r2SCAN+rVV10 predicts that the etch step ClF(g) → Cl (on the site's own Si) + F (on the site's own Si), with the surface's Si-Si (the named bond) and Si-F parted, and Si-F formed (the first reaction of ClF near the Si-Si back bond of (*Si)3SiF) on Si(111) terminated with one F per outermost Si atom (simulation cell with a 1.15 nm² cross-section parallel to the surface) (remark: not checked against measurements) has an adsorption energy of the reactant in the initial state, negative when bound of -0.18 eV and an energy of the product relative to the separated reactants of -4.01 eV.
rev-vdW-DF2//r2SCAN+rVV10 gives the reaction Si2H6(g) → SiH3* + SiH3* (dissociative adsorption; SiH3 goes to the In atom and SiH3 to the As atom) at a threefold atom at the trench's edge and the dimer atom that it bears (bare In and bare As) on clean InAs(001)-β2(2×4) (cell cross-section 2.96 nm² parallel to the surface) (remark: not checked against measurements) a ΔE_ads before reaction (negative if bound) of -0.46 eV and an energy change from the separated reactants to the product, at the best site located of -0.77 eV.
HSE06-D3(BJ)//r2SCAN+rVV10 predicts that the etch step SF6(g) → 2 F (each on 2 Sr) + SF4 (on 1 Sr), where the SF4 is held only through its F, with no bond from its S to the surface (SF6 breaking its S-F bond) on clean tetragonal SrTiO3(001) with SrO as the outermost layer (simulation cell with a 1.21 nm² cross-section parallel to the surface) (remark: not checked against measurements) has an adsorption energy of the reactant in the initial state, negative when bound of -0.30 eV and an energy of the product relative to the separated reactants of 0.19 eV.
HSE06-D3(BJ)//r2SCAN+rVV10 predicts that the reaction O-Zr(NEt2)3* + H2O → O-Zr(NEt2)2(OH)* + HNEt2 (co-reactant's ligand exchange; following O-H* + Zr(NEt2)4 → O-Zr(NEt2)3* + HNEt2; the grafted Zr is bonded to two O of the surface) on hydroxylated monoclinic ZrO2(-111), with 4.5 bridging OH per nm² (1.33 nm² cell) (remark: not checked against measurements) has a pre-reaction adsorption energy (negative = energetically favorable) of -1.20 eV and a ΔE_rxn (separated reactants → separated products, best site found) of -0.96 eV.
HSE06-D3(BJ)//r2SCAN+rVV10 predicts that the reaction O-Cu(hfac)* + H2O → O-Cu(OH)* + Hhfac (co-reactant's ligand exchange; following O-H* + Cu(hfac)2 → O-Cu(hfac)* + Hhfac; the grafted Cu is bonded to one O of the surface) on hydroxylated α-cristobalite SiO2(101) with 4.9 single silanols per nm² (cell cross-section 1.63 nm² parallel to the surface) (remark: not checked against measurements) has a ΔE_ads before reaction (negative if bound) of -0.99 eV, a reaction energy from separated reactants to separated products of 0.86 eV, a pre-desorption reaction energy, from separated reactants to adsorbed products of 0.35 eV and an E_des of the gaseous product of 0.51 eV.
rev-vdW-DF2//r2SCAN+rVV10 gives the etch step (*C)2(*CH)CH + H2O(g) → (*C)(*CH)CH(OH) + *CH (H2O breaking the C-C back bond) on mono-H-terminated diamond(100)-(2×1) with one H per dimer atom (computational cell spanning 1.01 nm² in the surface plane) (remark: not checked against measurements) an energy of adsorption before reaction (negative = favourable) of -0.11 eV and an energy change on forming the product from the separated reactants of 3.50 eV.
r2SCAN+rVV10 predicts that the etch step (*Ge)2(*GeH)GeBr + HF(g) → (*Ge)2GeBrF + *GeH2 (HF breaking the Ge-Ge dimer bond) on Ge(100)-(2×1), with one H on each dimer atom (1.28 nm² cell) (remark: not checked against measurements) has an energy of adsorption before reaction (negative = favourable) of -0.37 eV and an energy change on forming the product from the separated reactants of -0.39 eV.
rev-vdW-DF2//r2SCAN+rVV10 predicts that the ligand transfer F* + BBr3 → Br* + BFBr2, which hands Br to a top In atom (originally bonded to 6 F) on InF3(01-12) (1.17 nm² cell) (remark: not checked against measurements) has an adsorption energy of the reactant in the initial state, negative when bound of -1.49 eV, a reaction energy from the separated reactants to the separated products of -1.18 eV and an energy of the adsorbed product state with respect to the separated reactants of -1.15 eV.
rev-vdW-DF2//r2SCAN+rVV10 predicts that the reaction N-H* + Fe(iPr-amd)2 → N-Fe(iPr-amd)* + HiPr-amd (first ligand exchange; iPr-amd = N,N'-diisopropylacetamidinato) on β-phase Si3N4(0001) with surface group densities of 6.0 nm⁻² (NH2) and 6.0 nm⁻² (NH) (cell cross-section 1.50 nm² parallel to the surface) (remark: not checked against measurements) has a ΔE_ads before reaction (negative if bound) of -0.81 eV, a reaction energy from separated reactants to separated products of 0.45 eV, a reaction energy ΔE, separated reactants → separated products, at the most favorable site found of 0.23 eV, a pre-desorption reaction energy, from separated reactants to adsorbed products of -0.20 eV and an E_des of the gaseous product of 0.65 eV.
rev-vdW-DF2//r2SCAN+rVV10 gives the reaction SiH2(g) + H* → SiH3* (insertion in a surface bond) at a surface N atom on InN(000-1) surface with hydrogen adatoms (three-quarters of the surface atoms H-terminated, A = 1.30 nm² per cell) (remark: not checked against measurements; a structure isn't fully relaxed) a ΔE_ads before reaction (negative if bound) of -3.48 eV and an E(product) − E(separated reactants) of -2.99 eV.
ωB97M-V//r2SCAN+rVV10 predicts that the ligand transfer F* + Hacac → acac* + HF, which hands acac to a top Ca atom (originally bonded to 7 F) on CaF2(111) (1.52 nm² cell) (remark: not checked against measurements) has an adsorption energy of the reactant in the initial state, negative when bound of -0.90 eV, a reaction energy from the separated reactants to the separated products of 0.46 eV, an energy of the adsorbed product state with respect to the separated reactants of -0.18 eV and a desorption energy (E_des) of the gas-phase product of 0.64 eV.
HSE06-D3(BJ)//r2SCAN+rVV10 predicts that the reaction O-H* + AlCl3 → O-AlCl2* + HCl (first ligand exchange) on hydroxylated β-Ga2O3(010), with 5.8 terminal OH and 5.8 bridging OH per nm² (1.37 nm² cell) (remark: not checked against measurements) has a ΔE_ads before reaction (negative if bound) of -2.52 eV, a reaction energy from separated reactants to separated products of -1.70 eV, a reaction energy ΔE, separated reactants → separated products, at the most favorable site found of -2.54 eV, a pre-desorption reaction energy, from separated reactants to adsorbed products of -2.19 eV and an E_des of the gaseous product of 0.49 eV.